Calculated properties

With r2SCAN+rVV10, we obtain for hydroxylated wurtzite ZnO(0001) (5.6 bridging OH nm⁻²) after F substitution of 3.7 OH nm⁻² (1.08 nm² surface cell) (remark: the polar slab has an unscreened field) an average Bader charge on added F atoms coordinated to 3 Zn of -0.79 e and a mean F-Zn bond distance for added F coordinated to 3 Zn of 2.170 Å.